{"compound": "PtGeS", "space_group": "Pca2₁, #29", "method": "HSE06 with spin-orbit coupling where it matters, at 300 K", "HSE06 hole DOS mass [m_0]": 0.95}